Computed values

optB88-vdW gives a free-standing 2D crystal of HfSe₂ (hafnium diselenide) an ionisation energy of 5.85 eV.

HSE06 hybrid DFT predicts that TlSe-type In₀.₅Ga₀.₅Se (+1.5% (110) biaxial strain, out-of-plane dimension fixed) has a calculated smallest direct gap of 0.430 eV.

GGA-PBEsol predicts that Ti3V2N5 in Immm (-1% uniaxial strain along [100]) has an electronic density of states near the Fermi level (within about 0.2 eV) of 0.607 states/eV per atom, a strain energy of 1.233 meV/atom and a tension-positive uniaxial stress of -4.294 GPa.

MACE-MPA-0 (machine-learned potential) predicts that the magnesium aluminum nitride MgAl₂N₂ in No. 166 (remark: without LO-TO splitting) has a top zone-centre optical mode of 634 1/cm.

PBE+D3(BJ) gives SbTeI (antimony telluroiodide) in No. 14 an effective mass of electrons of 0.18 m₀.

SevenNet-0 (machine-learned potential) gives the titanium cobalt platinum silicide Ti₂CoPtSi₂ in No. 11 ([100] axis strained uniaxially by +2.4%) a strain energy of 2.573 meV/atom and a tension-positive uniaxial stress of 2.341 GPa.

rigid-ion Morse (force field) predicts that the barium zirconium titanium oxide Ba₃ZrTi₂O₉ in No. 38 ([100] axis strained uniaxially by -1%) (remark: doubtful) has a cell volume per atom of 13.4 Å^3/atom.

vdW-DF-C09 predicts that the copper bismuth oxide CuBiO₂ in No. 71 (-1.5% isotropic strain within the (010) plane) has a cell volume per atom of 16.0 Å^3/atom.

r2SCAN meta-GGA predicts that ordered Cd₀.₅Zn₀.₅Te in No. 160 has a ΔE relative to P4̄m2 of 8.76 meV/atom.

MACE-MPA-0 (machine-learned potential) predicts that the scandium manganese antimonide ScMn₂Sb₂ in No. 164 (-2.4% isotropic strain within the (0001) plane) has a strain energy of 6.037 meV/atom and a mean in-plane stress σ_∥ (positive = tensile) of -1.844 GPa.

GGA-PBEsol predicts that ScGaO3 in P63/mmc has a cell volume per atom of 11.0 Å^3/atom.

DFT-LDA predicts that TiN (titanium nitride) (+1% isotropic strain within the (001) plane) has an electronic density of states near the Fermi level (within about 0.2 eV) of 0.406 states/eV per atom, a mean Fermi speed of 7.241 10⁵ m/s, a strain energy of 4.077 meV/atom and a mean in-plane stress σ_∥ (positive = tensile) of 7.460 GPa.

GGA-PBEsol gives InBi (indium bismuthide) in No. 59 (-3% (001) biaxial strain, out-of-plane dimension fixed) a DOS at E_F of 0.427 states/eV per atom and a mean in-plane stress σ_∥ (positive = tensile) of -4.420 GPa.

GGA-PBEsol predicts that PrN in Fm-3m (-0.5% biaxial strain in the (001) plane) has a net magnetization of 0.91 Bohr magnetons per atom.

PET-OMat-S (machine-learned potential) gives Fe3Co2Pt in P4/mmm an elastic stiffness coefficient c44 of 106.2 GPa.

GLLB-SC predicts that ordered Cs₀.₅Rb₁.₅Se₃ in No. 8 (-4.5% isotropic strain within the (001) plane) has a calculated E_gap of 1.50 eV.